Computed values

a lone W adatom on two epitaxial Pd monolayers strained to the in-plane lattice of the underlying Mo(110) was studied in GGA-PBEsol (remark: the same calculation in r2SCAN+rVV10 missed its lab check on metal adatoms; the adatom is metastable, as it's lower once it enters or rearranges the surface; the adatom is partly embedded, or the surface buckles under it; the added element's arrangement is assumed), where its Eb of the adatom relative to the free atom (negative = bound) equals -6.868 eV.
Within r2SCAN+rVV10, a single Mn adatom on Cu(110) under 3% of biaxial compression (remark: this method missed its lab check on metal adatoms) is found to have an Eb of the adatom relative to the free atom (negative = bound) of -3.097 eV.
a single Al adatom on Pt(111) under 1.5% of biaxial compression was studied in RPBE (remark: the same calculation in r2SCAN+rVV10 missed its lab check on metal adatoms), where its Eb of the adatom relative to the free atom (negative = bound) equals -4.363 eV.
Sn/Ni(100) (single adatom) was studied in RPBE (remark: the same calculation in r2SCAN+rVV10 missed its lab check on metal adatoms), where its Eb of the adatom relative to the free atom (negative = bound) equals -3.999 eV.
a single W adatom on Ru(0001) with Mg in a quarter of its top layer was studied in RPBE (remark: the same calculation in r2SCAN+rVV10 missed its lab check on metal adatoms; the added element's arrangement is assumed), where its Eb of the adatom relative to the free atom (negative = bound) equals -6.735 eV.
Within RPBE, O/W(211) (single adatom) (remark: not checked against measurements) is found to have an Eb of the adatom relative to the free atom (negative = bound) of -7.195 eV.
Pd/Mg(0001) (single adatom) was studied in r2SCAN+rVV10 (remark: this method missed its lab check on metal adatoms), where its Eb of the adatom relative to the free atom (negative = bound) equals -4.058 eV.
a single W adatom on two layers of pseudomorphic W on Ta(110) was studied in GGA-PBEsol (remark: the same calculation in r2SCAN+rVV10 missed its lab check on metal adatoms; the added element's arrangement is assumed), where its Eb of the adatom relative to the free atom (negative = bound) equals -7.535 eV.
Within GGA-PBEsol, a single Ga adatom on Al(100) (remark: the same calculation in r2SCAN+rVV10 missed its lab check on metal adatoms) is found to have an Eb of the adatom relative to the free atom (negative = bound) of -3.092 eV.
Within RPBE, an individual Ag atom on an uncovered RuAl(110) substrate (remark: the same calculation in r2SCAN+rVV10 missed its lab check on metal adatoms) is found to have an Eb of the adatom relative to the free atom (negative = bound) of -1.997 eV.
Within rev-vdW-DF2, a single Ge adatom on bare TiN(111), ending in Ti (remark: not checked against measurements) is found to have an Eb of the adatom relative to the free atom (negative = bound) of -4.867 eV.
Within RPBE, a single Ga adatom on Ir(111) (remark: the same calculation in r2SCAN+rVV10 missed its lab check on metal adatoms) is found to have an Eb of the adatom relative to the free atom (negative = bound) of -3.152 eV.